r2SCAN predicts that Mo2Ag2Cu in I4mm (at a pressure of 8 GPa) has an a-axis length of 2.638 Å, a c of 21.02 Å, a mass per unit volume of 10.70 g/cm^3, a nearest-neighbor distance averaged over all atoms of 2.638 Å, a shortest Cu–neighbor distance in the first coordination shell of 2.638 Å and a maximum first-shell bond length around copper of 2.685 Å.
vdW-DF gives V2MoFe in Fm-3m (remark: doubtful) an average electron speed at the Fermi level of 2.149 10⁵ m/s.